Simulation summary

Sr<sub>4</sub>Zn<sub>3</sub>Al [Pmm2] by r2SCAN → formation energy from the elements -0.20 eV per atom
BaY<sub>2</sub>CoO<sub>5</sub> [Pnma] by r²SCAN+U shifted to the HSE06 gap → a-axis refractive index at 589 nm 2.07, RI at 589 nm (along b) 2.03, refractive index n<sub>c</sub> at 589 nm 2.05
Mg<sub>2</sub>GaNbN<sub>4</sub> [Pmn2<sub>1</sub>] by r2SCAN → shortest Nb–N bond length 1.93 Å, shortest Ga–N bond length 1.96 Å, shortest Mg–N bond length 2.07 Å
C<sub>8</sub>H<sub>14</sub>F<sub>3</sub>PS [P-1] by r²SCAN+rVV10 → 3p-projected electron count per S site in the occupied bands 4.6, sulfur 3p band centre (filled states only, valence band top at zero) -0.82 eV, 2p-projected electron count per F site in the occupied bands 5.2, fluorine 2p band centre (filled states only, valence band top at zero) -6.93 eV
Ni<sub>5</sub>AlAs [P4/mmm] by HSE06 → calculated E<sub>g</sub> 0.00 eV
Ti<sub>3</sub>Ru<sub>2</sub>Rh [P4/mmm] by r2SCAN → mean atomic volume 14.5 Å^3/atom
Ba<sub>2</sub>IrGa<sub>7</sub> [P-4m2] by r2SCAN → resistivity–mean free path product along the worst axis 36.9 ×10⁻¹⁶ Ω m²
Li3TeSe3Cl [R3m] by r²SCAN+rVV10 shifted to the HSE06 gap → direct absorption onset at α = 1 μm⁻¹ 2.96 eV, calculated onset–gap separation (E<sub>onset</sub> − E<sub>gap</sub>) 0.38 eV, direct absorption onset at α = 10 μm⁻¹ 3.17 eV, optical absorption coefficient for vertical transitions at a wavelength of 589 nm 0.00 per μm, ideal solar cell efficiency for a 0.5 μm thick absorber with direct absorption only 4.5 %
NbGe [P213] by r2SCAN → 4d-projected electron count per Nb site in the occupied bands 4.3, centroid of the occupied Nb 4d PDOS (E<sub>F</sub> = 0) -2.15 eV, 4s-projected electron count per Ge site in the occupied bands 1.3, centroid of the occupied Ge 4s PDOS (E<sub>F</sub> = 0) -8.69 eV, 4p-projected electron count per Ge site in the occupied bands 2.7, centroid of the occupied Ge 4p PDOS (E<sub>F</sub> = 0) -2.97 eV
Na<sub>2</sub>BeH<sub>4</sub> [Pnma] by HSE06 → calculated minimum direct band gap 5.74 eV, calculated SOC-corrected band gap 5.57 eV
Rb2AsCl5 [I4mm] by r²SCAN+rVV10 → mean Bader effective charge Q<sub>B</sub> of Rb 0.87 e, mean Bader effective charge Q<sub>B</sub> of As 1.33 e, mean Bader effective charge Q<sub>B</sub> of Cl -0.62 e
Mn19Ge12 [C2] by r2SCAN → formation energy from the elements -0.12 eV per atom
CsCl-type NdMg by r2SCAN → DOS at the Fermi level 1.08 per eV per atom
C<sub>14</sub>H<sub>28</sub>Li<sub>4</sub>O<sub>20</sub> [P-1] by r²SCAN+rVV10 → mean atomic volume 8.7 Å^3/atom
LaCoIrO<sub>6</sub> [P312] by r²SCAN+U → B/G ratio 2.83, longitudinal acoustic velocity 5.54 km s⁻¹, transverse elastic wave velocity v<sub>t</sub> 2.71 km s⁻¹, mean sound velocity v<sub>m</sub> 3.05 km s⁻¹, T<sub>Debye</sub> 388 K, minimum lattice contribution to the thermal conductivity 1.1 W/(m·K)
SrLa<sub>2</sub>Se<sub>3</sub> [P-3m1] by r²SCAN+rVV10 → DOS at the Fermi level 0.39 per eV per atom